r²SCAN+rVV10 run on F-covered Si(100)-p(2×1) with all dimers doubly occupied (one F per dimer Si), surface Si atom (bonded to F and 3 Si, and to N of the adsorbate; 1.2 Å below the adsorbate-free surface's top heavy atom) beside intact adsorbed Ti(NMe2)4, surface coverage 0.85 nm⁻² (remark: partly dissociated, with a bond stretched by over 18%; at best metastable, as a reacted form is lower) finished: Si–F bond length = 1.88 Å, shortest Si–Si bond = 2.38 Å, length of the longest silicon–silicon bond = 2.50 Å, Si–N bond length to the adsorbate = 1.86 Å